Simulation summary

the aqueous equilibrium C5H8NO4⁻ ⇌ C5H7NO4²⁻ + H⁺, ligand, in any protonation state: L-glutamate; ωB97M-V/C-PCM//B3LYP-D4 with no outer waters and a literature proton hydration energy (remark: the same calculation in ωB97M-V/SMD missed its lab check); pKa value at 25 °C: 15.8